crystal & case & theory & remark & result \\
\hline
the aqueous cleavage of the Sn-O bond of Sn(OH)3-OSi(OH)3 (a cluster model of a silicate of Sn) by HCl & 3 further explicit waters, etchant at 1 mol/L, its parts already together, a path on which the metal first binds the new group & PBE0-D3(BJ)/SMD//B3LYP-D4 & this method missed its lab check; the change with temperature is unreliable; the metal has fewer neighbors than in many solids, so may react far more easily than its film; the metal may hold too few waters; ωB97M-V's barriers on metals are below measured ones; forms with a further bridge, which can be much lower, were left out & log10 of the per-bond transition state theory rate in s⁻¹ at 80 °C with 1 M preformed etchant complex 6.1 \\
H₃PO₄-induced splitting of Ti(OH)₂F-OTi(OH)₃ (TiO₂ model cluster) at its Ti–O bond under aqueous conditions & pathway with the entering group first bound to the metal, at 1 M etchant with 3 more explicit waters & PBE0-D3(BJ)/SMD//B3LYP-D4 & this method missed its lab check; the change with temperature is unreliable; rough, as its top isn't a saddle; the metal has fewer neighbors than in many solids, so may react far more easily than its film; the metal may hold too few waters; ωB97M-V's barriers on metals are below measured ones; forms with a further bridge, which can be much lower, were left out & log10 of the per-bond transition state theory rate in s⁻¹ at 80 °C in 1 M etchant 5.8; log10 of the per-bond transition state theory rate in s⁻¹ at 160 °C in 1 M etchant 7.1 \\